Computed values

CsBaYCl$_6$ (P$\bar{3}$1c) / r²SCAN+rVV10 / shortest Y–Cl distance 2.64 Å / shortest Ba–Cl distance 3.06 Å / shortest Cs–Cl distance 3.42 Å
K3ErY2O6 (C2/m) / DFT (r2SCAN) / electron effective mass at 7° from the normal to the ab plane 0.68 m0 / electron mass transverse to that direction 0.69 m0
ThMgIr$_2$H$_6$ (R$\bar{3}$m) / DFT (r2SCAN) / shortest Ir–H distance 1.64 Å / shortest Mg–H distance 2.09 Å / shortest Th–H distance 2.50 Å
SrGa$_2$Te$_4$ (I4/m) / r²SCAN+rVV10 shifted to the HSE06 gap / calculated blueshift of the absorption onset from the bandgap 1.21 eV / direct absorption onset at α = 10 μm⁻¹ 2.40 eV / α$_{direct}$ at λ = 589 nm 0.25 per μm / ideal PCE at 0.5 μm absorber thickness (direct transitions only) 7.1 %